## Al3YN4 (space group #8), B_N defect, ordered alloy structure, 2a position with a local environment of 2 Al and 2 Y, site–neighbour distances averaging 1.99 Å
r2SCAN with HSE06 band edges results
ZPL for capture of a valence-band hole (initial charge state +1): 2.35 eV
Franck–Condon shift for hole capture at charge +1: 0.62 eV
avg. phonon energy (h⁺ capture at q = +1): 93 meV
lower-bound estimate of the Huang–Rhys parameter S for hole trapping in charge state +1: 6.7
classical barrier height E_b for nonradiative h⁺ capture at q = +1: 1.19 eV
300 K emission peak width (FWHM) for capture of a VBM hole by the +1 charge state: 0.58 eV

## amorphous In-Ga-Zn-O (In:Ga:Zn = 10:1:1), Zn atom (bonded to 4 O at 1.91 to 2.06 Å), defect-free, melt-quenched sample 3
DFT (r2SCAN) results
remark: such values missed their lab check; a learned potential made the glass; the sign means little, as η is near 1
⁶⁷Zn NMR quadrupolar coupling parameter C_Q: -18.8 MHz
asymmetry η_Q of the quadrupole coupling tensor: 0.94